{"compound": "HfZr2TiN4", "space_group": "P3m1", "system": "(11-20) surface, 4.6 Å film", "method": "r²SCAN", "work function [eV]": 3.71}
{"compound": "Ni2B (111)", "space_group": "Fm-3m", "system": "film 8.3 angstroms in thickness", "method": "r²SCAN", "mean distance to the nearest neighbour [Å]": 2.077, "distance between the film's outermost nuclei [Å]": 6.829, "shortest distance between two atoms [Å]": 2.076}
{"compound": "cubic MgO2", "system": "bromine incorporated on the magnesium sublattice, 1 of 8 replaced", "method": "GAM", "substitution energy [eV]": 8.48}
{"compound": "Ga2CuTe4", "space_group": "I-42m", "method": "r²SCAN", "density of states within about 0.4 eV of the Fermi level [states/eV per atom]": 0.427}
{"compound": "Pt2NiCuAl2", "space_group": "R3m", "system": "neutral Cu vacancy, 24-atom cell", "method": "r²SCAN", "density of states within about 0.4 eV of the Fermi level [states/eV per atom]": 0.520}
{"compound": "PtTe5 (100)", "space_group": "Cmmm", "system": "film 8.2 angstroms in thickness", "method": "optB86b-vdW", "work function [eV]": 4.82}
{"compound": "ordered Mg0.2Cd0.8S0.6Te0.4 (100)", "space_group": "I-4m2", "system": "film 4.3 angstroms in thickness", "method": "HSE12s", "ionization energy [eV]": 5.95}
{"compound": "BiY2O2", "space_group": "I4/mmm", "system": "tin incorporated on the bismuth sublattice, 1 of 5 replaced", "method": "vdW-DF3-opt2", "remark": "doubtful: it includes the strain energy of another functional's geometry", "substitution energy [eV]": 0.51}
{"compound": "ordered MgHf0.5Zr1.5In", "space_group": "Fmmm", "method": "GGA-PBEsol", "volume [Å³/atom]": 21.0}
{"compound": "AlTi3N2 MAX phase", "system": "neutral titanium vacancy (6-fold site), 48-atom simulation cell, with respect to the elemental phases", "method": "PET-OMat-S (machine-learned potential)", "defect formation energy [eV]": 3.75}
{"compound": "L12 Cu3Ag (111)", "space_group": "Pm-3m", "system": "film 8.6 angstroms in thickness", "method": "GGA-PBEsol", "work function [eV]": 4.85}
{"compound": "Ni6Co3Fe2Mn", "space_group": "P2/m", "system": "silver incorporated on the iron sublattice, 1 of 4 replaced", "method": "GGA-PBEsol", "density of states within about 0.4 eV of the Fermi level [states/eV per atom]": 1.174, "spin polarisation near the Fermi level [%]": -19.49, "net spin moment of the cell [μB]": 28.63, "largest spin moment on one atom [μB]": 2.737}
{"compound": "NiBi2F8", "system": "Sn substituting for Bi in a sheet, 1 in 6", "method": "GGA-PBEsol", "remark": "not the ground state; doubtful", "ionization energy [eV]": 6.47}
{"compound": "NiCs2P2S6", "space_group": "P21/c", "system": "neutral sulfur on the phosphorus site, cell size N_atoms = 44", "method": "r2SCAN50", "calculated widest gap near the Fermi level [eV]": 5.035, "calculated gap between filled and empty levels [eV]": 5.035, "net spin moment of the cell [μB]": 7, "largest spin moment on one atom [μB]": 1.779}
{"compound": "AgPd2La3 (11-20)", "space_group": "R-3c", "system": "film 7.7 angstroms in thickness", "method": "r²SCAN", "remark": "doubtful: the cells may differ in a second way, such as a distortion that only some of them made, so their differences needn't come from the stated change", "density of states within about 0.2 eV of the Fermi level [states/eV per atom]": 1.027}
{"compound": "Ge2C", "space_group": "I41/amd", "method": "GGA-PBEsol", "volume [Å³/atom]": 15.1}